Simulation summary

PtSi [Pnma], suspended 0.76 nm diameter [001]-oriented nanowire, periodic Pt₉Si₉ cell of 18 atoms, current parallel to the wire, at 300 K; RPBE on rescaled r2SCAN geometries (remark: not checked against measurements; partly reconstructed from the ideal cut); G_ball (ΔE_F = -0.2 eV): 1.82 G₀; G_ball (ΔE_F = -0.1 eV): 1.88 G₀; G_ball (ΔE_F = +0.1 eV): 2.77 G₀; G_ball (ΔE_F = +0.2 eV): 1.91 G₀
RhAl [Pm3̄m], suspended 0.98 nm diameter [110]-oriented nanowire, periodic Al₁₂Rh₁₂ cell of 24 atoms, current parallel to the wire, at 300 K; PBEsol on rescaled r2SCAN geometries (remark: not checked against measurements); G_ball (ΔE_F = -0.2 eV): 5.41 G₀; G_ball (ΔE_F = -0.1 eV): 6.72 G₀; G_ball (ΔE_F = +0.1 eV): 5.63 G₀; G_ball (ΔE_F = +0.2 eV): 7.59 G₀
IrSi [Pnma], free-standing 0.62 nm diameter [100] nanowire, 12 atoms per repeat, as Ir6Si6, 300 K, current along the wire; PBEsol on rescaled r2SCAN geometries (remark: not checked against measurements; functionals differ widely on its moments); G_ball (ΔE_F = -0.2 eV): 2.52 G₀; G_ball (ΔE_F = -0.1 eV): 3.40 G₀; G_ball (ΔE_F = +0.1 eV): 2.17 G₀; G_ball (ΔE_F = +0.2 eV): 1.63 G₀
Rh [Fm3̄m], suspended 0.63 nm diameter [110]-oriented nanowire, 6-atom repeat unit, axial transport at 300 K; PBEsol on rescaled r2SCAN geometries (remark: not checked against measurements; functionals differ widely on its moments); G_ball (ΔE_F = -0.2 eV): 8.00 G₀; G_ball (ΔE_F = -0.1 eV): 8.01 G₀; G_ball (ΔE_F = +0.1 eV): 6.06 G₀; G_ball (ΔE_F = +0.2 eV): 5.85 G₀
Al [Fm3̄m], suspended 2.35 nm diameter [100]-oriented nanowire, 109-atom repeat unit, axial transport at 300 K; RPBE on rescaled r2SCAN geometries (remark: not checked against measurements; the k-mesh may miscount a channel); ballistic Landauer conductance: 62.4 G₀; area-specific ballistic conductance G_bal/A: 1.08 ×10¹⁵ S/m²; Sharvin conductance per unit area relative to the bulk value: 0.704; σ/σ_bulk (same constant τ): 0.530
Ir [Fm3̄m], suspended 0.45 nm diameter [110]-oriented nanowire, 3-atom repeat unit, axial transport at 300 K; RPBE on rescaled r2SCAN geometries (remark: not checked against measurements; the relaxation wasn't fully converged; functionals differ widely on its moments); ballistic Landauer conductance: 4.34 G₀; area-specific ballistic conductance G_bal/A: 2.10 ×10¹⁵ S/m²; Sharvin conductance per unit area relative to the bulk value: 1.05; σ/σ_bulk (same constant τ): 0.513; ratio of majority-spin to total ballistic conductance: 72 %
MoSi₂ [I4/mmm], suspended 0.95 nm diameter [110]-oriented nanowire, periodic Mo₈Si₁₆ cell of 24 atoms, current parallel to the wire, at 300 K; PBEsol + non-self-consistent spin-orbit coupling on rescaled r2SCAN geometries (remark: not checked against measurements; partly reconstructed from the ideal cut; functionals differ widely on its moments; the k-mesh may miscount a channel); G_ball (ΔE_F = -0.2 eV): 2.07 G₀; G_ball (ΔE_F = -0.1 eV): 2.73 G₀; G_ball (ΔE_F = +0.1 eV): 4.06 G₀; G_ball (ΔE_F = +0.2 eV): 3.62 G₀
TaAs [I4₁md], suspended 1.01 nm diameter [100]-oriented nanowire, periodic Ta₈As₈ cell of 16 atoms, current parallel to the wire, at 300 K; PBEsol + non-self-consistent spin-orbit coupling on rescaled r2SCAN geometries (remark: not checked against measurements; partly reconstructed from the ideal cut); ballistic Landauer conductance: 2.96 G₀; area-specific ballistic conductance G_bal/A: 0.287 ×10¹⁵ S/m²; Sharvin conductance per unit area relative to the bulk value: 8.71; σ/σ_bulk (same constant τ): 4.65
PtAl [P213], free-standing 0.8 nm diameter [110] nanowire, 24 atoms per repeat, as Al12Pt12, 300 K, current along the wire; RPBE on rescaled r2SCAN geometries (remark: not checked against measurements); ballistic Landauer conductance: 2.67 G₀; area-specific ballistic conductance G_bal/A: 0.400 ×10¹⁵ S/m²; Sharvin conductance per unit area relative to the bulk value: 1.77; σ/σ_bulk (same constant τ): 0.889
W [Im-3m], free-standing 1.27 nm diameter [100] nanowire, 25 atoms per repeat, 300 K, current along the wire; RPBE on rescaled r2SCAN geometries (remark: not checked against measurements); ballistic Landauer conductance: 18.3 G₀; area-specific ballistic conductance G_bal/A: 1.11 ×10¹⁵ S/m²; Sharvin conductance per unit area relative to the bulk value: 1.23; σ/σ_bulk (same constant τ): 0.899
TiAl [P4/mmm], free-standing 0.76 nm diameter [110] nanowire, indices of the four-atom cell, 8 atoms per repeat, as Al4Ti4, 300 K, current along the wire; RPBE on rescaled r2SCAN geometries (remark: not checked against measurements); ballistic Landauer conductance: 5.19 G₀; area-specific ballistic conductance G_bal/A: 0.860 ×10¹⁵ S/m²; Sharvin conductance per unit area relative to the bulk value: 1.02; σ/σ_bulk (same constant τ): 0.846; ratio of majority-spin to total ballistic conductance: 66 %
Cu [Fm3̄m], suspended 1.68 nm diameter [100]-oriented nanowire, 69-atom repeat unit, axial transport at 300 K; r²SCAN (remark: not checked against measurements; the k-mesh may miscount a channel); G_ball (ΔE_F = -0.2 eV): 27.1 G₀; G_ball (ΔE_F = -0.1 eV): 26.4 G₀; G_ball (ΔE_F = +0.1 eV): 27.3 G₀; G_ball (ΔE_F = +0.2 eV): 28.8 G₀
Pt [Fm-3m], free-standing 0.98 nm diameter [110] nanowire, 14 atoms per repeat, 300 K, current along the wire; RPBE on rescaled PBEsol geometries (remark: not checked against measurements); ballistic Landauer conductance: 12.9 G₀; area-specific ballistic conductance G_bal/A: 1.27 ×10¹⁵ S/m²; Sharvin conductance per unit area relative to the bulk value: 0.631; σ/σ_bulk (same constant τ): 0.505
TiSi₂ [Fddd], suspended 0.95 nm diameter [100]-oriented nanowire, crystal axes a, b, c in increasing length, each repeating unit containing 24 atoms as Ti₈Si₁₆, conduction along the wire length at 300 K; PBEsol on rescaled r2SCAN geometries (remark: not checked against measurements; partly reconstructed from the ideal cut; functionals differ widely on its moments; its moments gain little, and may vanish with more k-points); G_ball (ΔE_F = -0.2 eV): 2.12 G₀; G_ball (ΔE_F = -0.1 eV): 2.07 G₀; G_ball (ΔE_F = +0.1 eV): 2.64 G₀; G_ball (ΔE_F = +0.2 eV): 3.30 G₀
Al3Sc [Pm-3m], free-standing 0.92 nm diameter [100] nanowire, 16 atoms per repeat, as Al12Sc4, 300 K, current along the wire; r²SCAN (remark: not checked against measurements; very sensitive to the Fermi level); ballistic Landauer conductance: 2.57 G₀; area-specific ballistic conductance G_bal/A: 0.299 ×10¹⁵ S/m²; Sharvin conductance per unit area relative to the bulk value: 0.514; σ/σ_bulk (same constant τ): 0.215
Ni2Si [Pnma], free-standing 0.57 nm diameter [010] nanowire, 9 atoms per repeat, as Ni6Si3, 300 K, current along the wire; PBEsol on rescaled r2SCAN geometries (remark: not checked against measurements); G_ball (ΔE_F = -0.2 eV): 2.59 G₀; G_ball (ΔE_F = -0.1 eV): 2.89 G₀; G_ball (ΔE_F = +0.1 eV): 1.58 G₀; G_ball (ΔE_F = +0.2 eV): 3.92 G₀
Al₃Ti [I4/mmm], suspended 0.46 nm diameter [100]-oriented nanowire, D022 structure, 4 atoms per repeat, as Al3Ti, 300 K, current along the wire; PBEsol on rescaled r2SCAN geometries (remark: not checked against measurements; functionals differ widely on its moments; very sensitive to the Fermi level); ballistic Landauer conductance: 2.44 G₀; area-specific ballistic conductance G_bal/A: 1.16 ×10¹⁵ S/m²; Sharvin conductance per unit area relative to the bulk value: 2.11; σ/σ_bulk (same constant τ): 1.34; ratio of majority-spin to total ballistic conductance: 40 %
Ta [Im3̄m], suspended 0.63 nm diameter [110]-oriented nanowire, 8-atom repeat unit, axial transport at 300 K; RPBE on rescaled r2SCAN geometries (remark: not checked against measurements; functionals differ widely on its moments; its moments gain little, and may vanish with more k-points); G_ball (ΔE_F = -0.2 eV): 5.97 G₀; G_ball (ΔE_F = -0.1 eV): 5.36 G₀; G_ball (ΔE_F = +0.1 eV): 5.45 G₀; G_ball (ΔE_F = +0.2 eV): 5.65 G₀
VSi₂ [P6₂22], suspended 0.46 nm diameter [21̄1̄0]-oriented nanowire, periodic V₂Si₄ cell of 6 atoms, current parallel to the wire, at 300 K; r²SCAN (remark: not checked against measurements; magnetic here, unlike the bulk, perhaps spuriously; its moments gain little, and may vanish with more k-points; gapped, so only thermal carriers conduct and the value is very unsure); ballistic Landauer conductance: 0.000 G₀; area-specific ballistic conductance G_bal/A: 0.000 ×10¹⁵ S/m²; Sharvin conductance per unit area relative to the bulk value: 0.000; σ/σ_bulk (same constant τ): 0.000
Os [P63/mmc], free-standing 0.48 nm diameter [10-10] nanowire, 6 atoms per repeat, 300 K, current along the wire; r²SCAN (remark: not checked against measurements; magnetic here, unlike the bulk, perhaps spuriously); ballistic Landauer conductance: 2.52 G₀; area-specific ballistic conductance G_bal/A: 1.10 ×10¹⁵ S/m²; Sharvin conductance per unit area relative to the bulk value: 0.980; σ/σ_bulk (same constant τ): 0.667; ratio of majority-spin to total ballistic conductance: 60 %
WC [P6̄m2], suspended 0.6 nm diameter [21̄1̄0]-oriented nanowire, periodic W₄C₄ cell of 8 atoms, current parallel to the wire, at 300 K; PBEsol on rescaled r2SCAN geometries (remark: not checked against measurements); ballistic Landauer conductance: 4.28 G₀; area-specific ballistic conductance G_bal/A: 1.17 ×10¹⁵ S/m²; Sharvin conductance per unit area relative to the bulk value: 3.85; σ/σ_bulk (same constant τ): 3.88
RhSi [P2₁3], suspended 0.86 nm diameter [110]-oriented nanowire, periodic Rh₁₅Si₁₅ cell of 30 atoms, current parallel to the wire, at 300 K; RPBE on rescaled r2SCAN geometries (remark: not checked against measurements; functionals differ widely on its moments; the k-mesh may miscount a channel); ballistic Landauer conductance: 1.42 G₀; area-specific ballistic conductance G_bal/A: 0.185 ×10¹⁵ S/m²; Sharvin conductance per unit area relative to the bulk value: 1.78; σ/σ_bulk (same constant τ): 0.804
NbAs [I4₁md], suspended 1.29 nm diameter [110]-oriented nanowire, periodic Nb₁₈As₁₈ cell of 36 atoms, current parallel to the wire, at 300 K; r²SCAN (remark: not checked against measurements; partly reconstructed from the ideal cut; the k-mesh may miscount a channel); G_ball (ΔE_F = -0.2 eV): 5.76 G₀; G_ball (ΔE_F = -0.1 eV): 5.88 G₀; G_ball (ΔE_F = +0.1 eV): 4.24 G₀; G_ball (ΔE_F = +0.2 eV): 4.07 G₀
CoSi2 [Fm-3m], free-standing 1.63 nm diameter [110] nanowire, 63 atoms per repeat, as Co21Si42, 300 K, current along the wire; RPBE on rescaled r2SCAN geometries (remark: not checked against measurements; the k-mesh may miscount a channel); ballistic Landauer conductance: 15.4 G₀; area-specific ballistic conductance G_bal/A: 0.555 ×10¹⁵ S/m²; Sharvin conductance per unit area relative to the bulk value: 0.708; σ/σ_bulk (same constant τ): 0.434
RuAl [Pm3̄m], suspended 0.48 nm diameter [100]-oriented nanowire, periodic Al₂Ru₂ cell of 4 atoms, current parallel to the wire, at 300 K; PBEsol on rescaled r2SCAN geometries (remark: not checked against measurements); ballistic Landauer conductance: 3.93 G₀; area-specific ballistic conductance G_bal/A: 1.72 ×10¹⁵ S/m²; Sharvin conductance per unit area relative to the bulk value: 1.34; σ/σ_bulk (same constant τ): 1.13
Ru [P6₃/mmc], suspended 0.94 nm diameter [101̄0]-oriented nanowire, 24-atom repeat unit, axial transport at 300 K; RPBE on rescaled r2SCAN geometries (remark: not checked against measurements; functionals differ widely on its moments); G_ball (ΔE_F = -0.2 eV): 7.44 G₀; G_ball (ΔE_F = -0.1 eV): 6.68 G₀; G_ball (ΔE_F = +0.1 eV): 6.68 G₀; G_ball (ΔE_F = +0.2 eV): 6.07 G₀
TaP [I41md], free-standing 1.24 nm diameter [110] nanowire, 36 atoms per repeat, as Ta18P18, 300 K, current along the wire; r²SCAN (remark: not checked against measurements; partly reconstructed from the ideal cut; the k-mesh may miscount a channel); ballistic Landauer conductance: 4.48 G₀; area-specific ballistic conductance G_bal/A: 0.288 ×10¹⁵ S/m²; Sharvin conductance per unit area relative to the bulk value: 5.33; σ/σ_bulk (same constant τ): 2.68
NbP [I4₁md], suspended 0.61 nm diameter [100]-oriented nanowire, periodic Nb₃P₃ cell of 6 atoms, current parallel to the wire, at 300 K; RPBE on rescaled r2SCAN geometries (remark: not checked against measurements); G_ball (ΔE_F = -0.2 eV): 4.99 G₀; G_ball (ΔE_F = -0.1 eV): 4.96 G₀; G_ball (ΔE_F = +0.1 eV): 4.97 G₀; G_ball (ΔE_F = +0.2 eV): 4.69 G₀
Au [Fm3̄m], suspended 0.55 nm diameter [110]-oriented nanowire, 4-atom repeat unit, axial transport at 300 K; RPBE on rescaled r2SCAN geometries (remark: not checked against measurements); G_ball (ΔE_F = -0.2 eV): 2.96 G₀; G_ball (ΔE_F = -0.1 eV): 3.00 G₀; G_ball (ΔE_F = +0.1 eV): 3.00 G₀; G_ball (ΔE_F = +0.2 eV): 3.00 G₀
NiAl [Pm3̄m], suspended 1.15 nm diameter [110]-oriented nanowire, periodic Al₁₈Ni₁₈ cell of 36 atoms, current parallel to the wire, at 300 K; RPBE on rescaled r2SCAN geometries (remark: not checked against measurements; functionals differ widely on its moments; its moments gain little, and may vanish with more k-points); ballistic Landauer conductance: 12.2 G₀; area-specific ballistic conductance G_bal/A: 0.875 ×10¹⁵ S/m²; Sharvin conductance per unit area relative to the bulk value: 0.878; σ/σ_bulk (same constant τ): 0.453
CuAl2 [I4/mcm], free-standing 0.83 nm diameter [001] nanowire, 18 atoms per repeat, as Al12Cu6, 300 K, current along the wire; RPBE on rescaled r2SCAN geometries (remark: not checked against measurements); G_ball (ΔE_F = -0.2 eV): 3.49 G₀; G_ball (ΔE_F = -0.1 eV): 4.09 G₀; G_ball (ΔE_F = +0.1 eV): 2.07 G₀; G_ball (ΔE_F = +0.2 eV): 2.05 G₀
MoP [P6̄m2], suspended 0.58 nm diameter [21̄1̄0]-oriented nanowire, periodic Mo₃P₃ cell of 6 atoms, current parallel to the wire, at 300 K; PBEsol + non-self-consistent spin-orbit coupling on rescaled r2SCAN geometries (remark: not checked against measurements; functionals differ widely on its moments; its moments gain little, and may vanish with more k-points); G_ball (ΔE_F = -0.2 eV): 2.29 G₀; G_ball (ΔE_F = -0.1 eV): 2.98 G₀; G_ball (ΔE_F = +0.1 eV): 3.12 G₀; G_ball (ΔE_F = +0.2 eV): 1.23 G₀